First-principles data

- monoclinic Hf<sub>0.5</sub>Zr<sub>0.5</sub>O<sub>2</sub>, space group P21/c, doped with praseodymium (18.8% of cation sites) and containing 4.69% compensating oxygen vacancies, fully relaxed, single Hf<sub>13</sub>Zr<sub>13</sub>Pr<sub>6</sub>O<sub>61</sub> SQS: r²SCAN+rVV10 (remark: not checked against measurements) polycrystalline bulk modulus in the Hill approximation 153 GPa, modulus of rigidity (Hill average) 75 GPa
- 4H-SiC, Mg-C pair (Mg<sub>Si</sub>–C<sub>i</sub>), 4H polytype, charge -1, spin 1/2, on the quasi-cubic site of Si, about Cs symmetry, nucleus: Si with 4 C at 1.78 to 1.87 Å, 1.78 Å from the atom with the most spin, mean of 2 alike: HSE06 (remark: the isotropic part lacks core polarization) ²⁹Si A-tensor principal component of least magnitude -78.7 MHz, ²⁹Si hyperfine parameter A<sub>2</sub> (principal values ordered by magnitude) -79.5 MHz, ²⁹Si HF tensor principal value A<sub>ii</sub> (largest in magnitude) -113 MHz
- amorphous In-Ga-Zn-O (In:Ga:Zn = 1:2:1), In atom (neighbours O at 2.02, 2.14, 2.16, 2.21 and 2.25 Å; nearest metal Ga at 3.27 Å), quenched sample no. 6, free of defects: r²SCAN (remark: not checked against measurements; a learned potential made the glass) In 1s binding energy shift in the initial-state approximation, relative to the In mean in the pristine film 0.01 eV
- [Co(C<sub>7</sub>H<sub>4</sub>O<sub>3</sub>)(H<sub>2</sub>O)<sub>4</sub>] in aqueous solution, octahedral, quartet, ligand bound by 1 carboxyl O and 1 phenolic O; ligand, in any protonation state: salicylate: B3LYP-D4/C-PCM with no outer waters O–H bond length for the most positively charged H 0.971 Å, ZPE 509.5 kJ/mol, cobalt coordination number (CN) 6
- Si3N4 on the polar faces of GaN, N atom (bonded to 4 Si at 1.86 to 1.95 Å; 3.2 Å from the defect's centre; 3.8 Å into the amorphous Si3N4 from the interface at the Ga face (0001) of GaN) at an N vacancy (charge +1; 5.3 Å into the amorphous Si3N4 from the interface at the N face (000-1) of GaN) in a stack: HSE06 (remark: one small model of the interface; includes a wider rearrangement of the stack; atoms move off their sites; a bond of the stack has broken) IAO partial charge on N in the ground state -0.98 e
- the gas-phase ion-pair formation e⁻ + YPhCl2 → YCl2⁺ + Ph⁻ + e⁻: r²SCAN-D4//ωB97X-D3(BJ) (remark: not checked against measurements) minimum energy thermochemically required for the reaction at 0 K 8.92 eV
- single Pt atom adsorbed at the B step edge (triangular microfacet) of Al(111): transition-state theory on r²SCAN+rVV10 (remark: this method missed its lab check on barriers; the adatom is metastable, as it's lower once it enters or rearranges the surface; the prefactor is assumed, and may be tenfold off; only a scale, as the barrier is under 3 kT) terrace diffusion hop rate per path at 250 °C 1.7e+11 s⁻¹, terrace diffusion hop rate per path at 400 °C 2.9e+11 s⁻¹
- isolated In adatom on O-covered W(110) (0.5 ML O in threefold hollows, 2×1 structure), not reacted with the substrate: RPBE (remark: the same calculation in r2SCAN+rVV10 missed its lab check) E<sub>b</sub> = E<sub>slab</sub> + E<sub>atom</sub> − E<sub>slab</sub>+atom 2.07 eV